{"compound": "ordered Hf₀.₅Zr₀.₅O₂", "space_group": "Pc, no. 7", "system": "complex formed by a Ta dopant on a Hf site and a Hf vacancy (TaHf–VHf), polar orthorhombic phase, Hf and Zr in alternate (001) planes, charge -3, atom: Ta with 7 O at 1.97 to 2.19 Å, part of the defect", "method": "HSE06 ΔSCF on r2SCAN geometries", "remark": "such values missed their lab check, which had only other elements; the frozen core may make Ta's shifts 10 to 20% too large", "Ta 4f XPS chemical shift vs. Ta on the Hf site (q = +1) [eV]": -0.84}
{"compound": "a parallel bilayer of CdI2-type ZnBr2 in AbC AbC stacking", "system": "sites lettered from the bottom, anions in capitals", "method": "HSE06 on r2SCAN+rVV10 geometries", "remark": "not checked against measurements", "calculated band-gap energy [eV]": 4.74}
{"compound": "H/Ge(111) at a coverage of one H on every top-layer Ge atom", "system": "etch step (*Ge)3GeCl + HCl(g) → (*Ge)2GeCl2 + *GeH (HCl breaking the Ge-Ge back bond), supercell cross-section 1.25 nm²", "method": "HSE06-D3(BJ)//r2SCAN+rVV10", "remark": "r2SCAN+rVV10 missed its lab check on barriers", "activation energy from the adsorbed state [eV]": 2.19, "TS energy relative to isolated reactants [eV]": 1.92, "reverse barrier height [eV]": 1.40}
{"compound": "vacant O site in amorphous Ga–Zn oxide (Ga:Zn = 1:5)", "system": "150-atom supercell, sample 7", "method": "HSE06 + transition-state theory with r2SCAN prefactors", "remark": "a learned potential made the glass; not checked against measurements; corrected for the glass's own relaxation", "log10 of the defect diffusivity in cm²/s, charge +2, 100 °C": -22.5, "log10 of the defect diffusivity in cm²/s, charge +2, 200 °C": -18.1, "log10 of the defect diffusivity in cm²/s, charge +2, 300 °C": -15.2, "log10 of the defect diffusivity in cm²/s, charge +2, 400 °C": -13.1}
{"compound": "gas-phase dissociation PCl2(OSiMe3) → PCl(OSiMe3) + Cl", "method": "CCSD(T)//ωB97X-D3(BJ)", "remark": "not checked against measurements", "ΔE_diss(0 K) [eV]": 3.49}
{"compound": "gas-phase dissociative electron attachment e⁻ + Al(OH)(Me-amd)2 → Al(OH)(Me-amd)⁻ + Me-amd", "system": "Me-amd: N,N'-dimethylacetamidinato", "method": "ωB97M-V//ωB97X-D3(BJ)", "remark": "not checked against measurements", "0 K thermochemical limit for the reaction [eV]": 4.28}
{"compound": "bare amorphous InGaZnO4", "system": "N atom (bonded to 2 C and Ta; one of 3 alike) of intact adsorbed Ta(NMe2)5, coverage 0.86 per nm²", "method": "HSE06 ΔSCF on r2SCAN+rVV10 geometries", "remark": "not checked against measurements; one small patch, and a learned potential made the glass; partly dissociated, with a bond stretched by over 18%; at best metastable, as a reacted form is lower; a bond of the surface opens", "N 1s binding energy shift with respect to N bonded to 2 C and Ta in gaseous pentakis(dimethylamido)tantalum, average of 5 such atoms [eV]": 0.60}
{"compound": "gallium(III) nitride (GaN)", "system": "complex formed by a Sn dopant on a Ga site and a Zn dopant on a Ga site (SnGa–ZnGa), charge 0, atom: Sn with 4 N at 2.02 to 2.05 Å, part of the defect", "method": "DFT (r2SCAN)", "ground-state Bader charge of Sn [e]": 2.00}
{"compound": "product complex of the gas-phase protolysis Nb(N(CH₃)₂)5 + CH₃OH → Nb(N(CH₃)₂)4(CH₃O) + HN(CH₃)₂", "system": "singlet state", "method": "ωB97X-D3(BJ)", "entropy change from the isolated reactants at 298 K and 1 bar [J/(mol K)]": -178.3, "Hirshfeld fragment charge (first reactant) [e]": 0.12}
{"compound": "amorphous In-Ga-Zn-O (In:Ga:Zn = 4:1:1)", "system": "Ga atom (bonded to 5 O at 1.88 to 2.22 Å), melt-quench model no. 5, without defects", "method": "r2SCAN with semicore states", "remark": "such values missed their lab check; a learned potential made the glass", "nuclear quadrupole coupling constant C_Q of ⁷¹Ga [MHz]": -12.0}
{"compound": "Ti(0001) (clean surface)", "system": "surface Ti atom (bonded to H and 9 Ti; 0.1 Å below the adsorbate-free surface's top heavy atom; one of 3 alike) beside reacted SiMe2(NMe2)2 (split into C4H10NSi (on Ti), 2 × H (on Ti) and C2H6N (on Ti)), surface concentration Γ = 0.84 nm⁻²", "method": "r2SCAN on r2SCAN+rVV10 geometries", "remark": "other products may be lower", "ground-state Bader charge of Ti [e]": 0.14, "Bader charge of Ti with the core hole (hole charge included) [e]": -0.50, "max–min spread in initial-state Ti 2p3/2 chemical shifts among like atoms [eV]": 0.23}
{"compound": "amorphous In-Zn oxide (In:Zn = 1:2)", "system": "O atom (bonded to 4 Zn at 1.94 to 2.25 Å), defect-free, quenched sample 4", "method": "LAK on r2SCAN geometries", "remark": "such values missed their lab check; a learned potential made the glass", "C_Q (e²qQ/h) of ¹⁷O [MHz]": 2.30}
{"compound": "one adsorbed bismuth atom at a step with a triangular microfacet (B type) on the (111) surface of iridium", "method": "transition-state theory on r2SCAN+rVV10", "remark": "this method missed its lab check on barriers; the program warned about an electronic state", "adatom jump rate per path on the terrace at 25 °C [s⁻¹]": 4.1e+07, "adatom jump rate per path on the terrace at 100 °C [s⁻¹]": 3.4e+08, "adatom jump rate per path on the terrace at 250 °C [s⁻¹]": 3.7e+09, "adatom jump rate per path on the terrace at 400 °C [s⁻¹]": 1.4e+10}
{"compound": "In-Zn-O in the amorphous phase (In:Zn at. ratio 5:1)", "system": "O atom (bonded to 3 In and 1 Zn; 3.60 Å from the defect) at interstitial H (charge -1; as a hydroxyl; nearest metals Zn at 2.2 Å, In at 2.4 Å, In at 2.5 Å, In at 2.7 Å and In at 3.1 Å)", "method": "LAK on r2SCAN geometries", "remark": "such values missed their lab check; a learned potential made the glass; the structure isn't a minimum in HSE06; it may ionize in a larger cell; metals trap two of the electrons, and in HSE06 such forms are almost never as stable as charge +1; includes a lasting rearrangement of the glass", "C_Q (e²qQ/h) of ¹⁷O [MHz]": 2.64}
{"compound": "amorphous SiO_x network with stoichiometry x = 1.5 (represented by Si₄₄O₆₆)", "system": "one triplet O2 molecule, at one cell's bottleneck, in a ring of 7 Si and 7 O atoms, centred 2.32 Å from the nearest atom of the undisturbed glass, closest contact O to O 2.50 Å", "method": "rev-vdW-DF2 on r2SCAN+rVV10 geometries", "remark": "not checked against measurements; the glass is a bond-switching model; the search can miss sites where the gas takes an electron or reacts", "permeation activation energy E_P (maximum along the most favorable pathway through the glass, measured from the free gas) [eV]": 0.71, "E_TS − E_min for diffusion (TS: highest point of the easiest path through the glass, min: lowest-energy site) [eV]": 0.94}
{"compound": "amorphous In-Ga oxide (In:Ga = 1:5)", "system": "hydroxyl's H at interstitial H (charge -1; with two electrons trapped on metals)", "method": "DFT (r2SCAN)", "remark": "such values missed their lab check, which had only other elements; a learned potential made the glass; some sites may ionize in a larger cell; some sites aren't minima in HSE06; most sites include a lasting rearrangement of the glass; most sites are probably less stable than at charge +1", "magnitude of the ²H NQCC C_Q, 33-site average [MHz]": 0.248, "minimum magnitude of the ²H quadrupolar coupling constant C_Q over 33 sites [MHz]": 0.153, "unsigned quadrupolar coupling C_Q of the ²H nucleus, greatest value among 33 sites [MHz]": 0.309, "1σ dispersion in the magnitude of C_Q (e²qQ/h) for ²H over 33 sites [MHz]": 0.040, "mean ²H abs(C_Q), 11 sites whose O is bonded to 2 Ga [MHz]": 0.239, "mean ²H abs(C_Q), 4 sites whose O is bonded to 3 Ga [MHz]": 0.268}
{"compound": "a shorted capacitor of polar (Pca21) Hf0.5Zr0.5O2 (001) on Ti-ended TiN(111) and under Pd(111)", "system": "8 cation planes thick, ordered alloy, rock-salt TiN and fcc Pd strained to fit the film, abrupt single-domain model, polarization counted from cubic fluorite, polarized toward the top interface, at the interface that the polarization points away from", "method": "r2SCAN+rVV10", "remark": "not checked against measurements; the top electrode is strained by up to 5.4%", "surface density of contacts between the film's O and the electrode's Ti [per nm²]": 22.7, "minimum distance between O in the film and Ti in the electrode [Å]": 2.06, "mean contact distance between the film's oxygen and the electrode's titanium atoms [Å]": 2.14, "surface density of contacts between the film's Zr and the electrode's Ti [per nm²]": 12.6, "minimum distance between Zr in the film and Ti in the electrode [Å]": 2.98, "mean contact distance between the film's zirconium and the electrode's titanium atoms [Å]": 3.46}
{"compound": "4H-carborundum", "system": "complex formed by a B dopant on a C site and a Si vacancy (BC–VSi), hk pair with h on the Si sublattice and k on the C sublattice, net magnetic moment 2 μB when the charge is -1 and 1 μB when it is -2", "method": "DD-r2SCAN", "remark": "the same atoms are lower as another defect; such values missed their lab check", "vertical photoluminescence energy for electron capture at charge -1 [eV]": 0.58, "vertical photoionization energy for electron emission from charge state -2 [eV]": 1.31, "vertical photoluminescence energy for hole capture at charge -2 [eV]": 2.19, "vertical valence-band-to-defect transition energy, initial charge -1 [eV]": 2.92}
{"compound": "gaseous Hf(NMe2)3(OAc)", "system": "name: (acetato)tris(dimethylamido)hafnium", "method": "r2SCAN-D4//ωB97X-D3(BJ)", "remark": "not checked against measurements; the ion is at best metastable", "AEA [eV]": -0.06, "negative-ion vertical detachment energy [eV]": 1.40}
{"compound": "cubic boron monoarsenide", "system": "Cr dopant on a B site (CrB), total magnetic moment 3 μB for q = 0 and 4 μB for q = -1", "method": "HISS", "remark": "this method missed its lab check", "(-1/0) charge transition level above the VBM [eV]": 1.18, "(-1/0) charge transition level below the CBM [eV]": 0.97}
{"compound": "substitutional Rh at the Ni site 1.4 Å below the Al-terminated NiAl(100) surface", "method": "r2SCAN+rVV10 on rescaled rev-vdW-DF2 geometries", "remark": "the same calculation in rev-vdW-DF2 missed its lab check on pure metals", "energy of segregation from the corresponding site 4.3 Å deep to this site (negative if favorable) [eV]": -0.07}
{"compound": "SiH₂Cl* on iPr-amd-precovered Si-terminated CoSi₂(111) (1.3 iPr-amd per nm²)", "system": "1.49 nm² cell, iPr-amd: N,N'-diisopropylacetamidinate", "method": "optB88-vdW//rev-vdW-DF2", "remark": "the same calculation in rev-vdW-DF2 missed its lab check on clean surfaces; the clean surface's cell may differ in width", "ΔE_ads relative to the clean surface (positive = weaker adsorption) [eV]": 0.01}
{"compound": "zero-bias MIM junction of FE Hf₀.₅Zr₀.₅O₂(111) (Pca2_1) with Ru(0001) on both sides", "system": "6 cation planes thick, ordered alloy, hcp Ru strained to fit the film, abrupt single-domain model, polarization counted from cubic fluorite, with Mg in place of all the outermost cations and 1 O removed for each outermost cation at its top interface, polarized away from the top interface", "method": "PBEsol on r2SCAN+rVV10 geometries", "remark": "not checked against measurements", "electric field across the film thickness (negative when opposing the polarisation) [MV/cm]": -6.0}
{"compound": "wurtzite AlN", "space_group": "P63mc", "system": "C on N's site next to Mg on Al's site, charge 0, spin 1, about Cs symmetry, nucleus: N with 3 Al at 1.84 to 1.87 Å and 1 Mg at 1.99 Å, 3.33 Å from the atom with the most spin, mean of 2 alike", "method": "hybrid DFT (HSE06)", "remark": "the ground state is unsure", "a_iso(¹⁴N) [MHz]": 1.59, "¹⁴N anisotropic hyperfine constant b (A∥ = a + 2b) [MHz]": 1.15, "¹⁴N nuclear quadrupole coupling constant [MHz]": -0.48, "EFG asymmetry (V_xx − V_yy)/V_zz": 0.67, "atomic spin population (Voronoi partitioning) [electrons]": 0.039, "N_s↑ − N_s↓ in the atom's PAW sphere [electrons]": 0.002}
{"compound": "amorphous In-Ga-Zn-O (In:Ga:Zn = 1:3:6)", "system": "O atom (bonded to 1 In, 1 Ga and 1 Zn at 1.84 to 2.12 Å) (the higher in coupling of 2 such), melt-quench model no. 5, without defects", "method": "r2SCAN with semicore states", "remark": "such values missed their lab check; a learned potential made the glass", "C_Q (e²qQ/h) of ¹⁷O [MHz]": 5.25}
{"compound": "hydroxylated (-111) surface of monoclinic HfO₂ (2.3 terminal OH/nm², 2.3 bridging OH/nm², 2.3 H₂O/nm²)", "system": "surface Hf atom (bonded to 6 O, and to O of the adsorbate; 1.9 Å below the adsorbate-free surface's top heavy atom) beside reacted acetylacetone (enol) (split into C5H7O2 (on Hf) and H (on O)), surface concentration Γ = 0.76 nm⁻²", "method": "PBEsol ΔSCF on r2SCAN+rVV10 geometries", "remark": "its lab check passed, but had no case like this; other products may be lower; less sure for a transition metal in a compound", "ΔE_B(Hf 4f7/2) relative to the substrate line [eV]": 0.27}
{"compound": "amorphous In-Ga-Zn-O (In:Ga:Zn = 3:1:2)", "system": "In atom (bonded to 5 O and 1 H; to 6 O without the defect; 1.88 Å from the defect) at an O vacancy holding two H (charge 0; as two H on metals; the missing O was bonded to 1 In and 2 Zn; nearest metals Zn at 2.0 Å, In at 2.0 Å, Zn at 2.3 Å, In at 3.2 Å and Ga at 3.5 Å)", "method": "DFT (r2SCAN)", "remark": "not checked against measurements; a learned potential made the glass; with the core hole its sign may differ", "initial-state contribution to the In 1s binding energy shift from the average over In atoms in the defect-free film [eV]": 0.54, "initial-state In 1s core-level binding energy shift relative to the same atom in the defect-free structure [eV]": 0.63}
{"compound": "Sb-doped 2H-MoSe₂ (P63/mmc) with 2.08% of Se sites substituted (6.7×10²⁰ cm⁻³)", "system": "bulk layered host at its undoped r2SCAN+rVV10 lattice constants, regularly spaced neutral dopants, without spin-orbit effects", "method": "r2SCAN on r2SCAN+rVV10 geometries", "remark": "not checked against measurements", "VBM energy of the doped crystal relative to the pristine VBM, after alignment at the host cores [eV]": 0.064, "spectral weight retained by the valence band edge [%]": 96, "Sb character at the top of the valence band [%]": 3.2, "E_C(doped) − E_C(undoped) with the host cores aligned [eV]": 0.019, "spectral weight P_Km(k) of the conduction band edge state [%]": 98, "antimony character of the conduction band edge [%]": 0.4}
{"compound": "amorphous In-Ga-Zn oxide (In:Ga:Zn = 1:3:2)", "system": "O atom (of a hydroxyl; neighbours Ga at 1.95 Å (which has 5 O), Ga at 1.99 Å (5 O); H at 0.974 Å; 0.97 Å from the defect) at interstitial H (charge +1; as a hydroxyl; nearest metals Ga at 2.5 Å, Ga at 2.5 Å, Ga at 3.3 Å, Zn at 3.4 Å and Ga at 3.5 Å), 1 eV broadening, energy scale calibrated to ZnO's measured peak", "method": "LAK with a full core hole on r2SCAN geometries", "remark": "not checked against measurements; a learned potential made the glass", "O K-edge absorption intensity at the top of peak 1 of 2 (as a cross section) [Mb]": 1.61, "σ_abs at O K-edge peak 2 of 2 [Mb]": 0.49}
{"compound": "α-cristobalite SiO2(101) with 4.9 single silanols per nm²", "system": "reaction O-GeMe3* + H → O-GeMe2* + CH4 (ligand's removal by a hydrogen atom; following O-H* + GeMe4 → O-GeMe3* + CH4; the grafted Ge is bonded to one O of the surface), 1.63 nm² cell", "method": "RPBE//r2SCAN+rVV10", "remark": "not checked against measurements", "reactant adsorption energy (negative if bound) [eV]": 0.15, "reaction energy after byproduct desorption, relative to the separated reactants [eV]": -1.45, "energy of reaction with all products still adsorbed, relative to the isolated reactants [eV]": -1.33, "E_des of the gas-phase product [eV]": -0.12}
{"compound": "Si3≡Si• dangling bond near the Al₂O₃/Si(001) interface", "system": "0.5 Å into the Si from interface 2, the lower (001) face of Si against Al2O3, total charge 0, reaction: Si• + H2 → Si-H + H", "method": "LC-ωPBE", "remark": "one path at one site in one model; the same calculation in HSE06 missed its lab check", "reaction energy at infinite separation of reactants and products [eV]": 0.93}
{"compound": "wurtzite-structure ZnO with 4.17% cation-site occupancy by zirconium and 4.17% charge-compensating metal-site vacancies", "system": "fully relaxed, single Zn₄₄Zr₂O₄₈ SQS", "method": "r2SCAN+rVV10", "mean Born effective charge of zinc at right angles to the c axis [e]": 2.08, "average Born effective charge of Zn, ∥ c [e]": 2.13, "mean Born effective charge of zirconium at right angles to the c axis [e]": 4.13, "average Born effective charge of Zr, ∥ c [e]": 4.62, "mean Born effective charge of oxygen at right angles to the c axis [e]": -2.08, "average Born effective charge of O, ∥ c [e]": -2.15}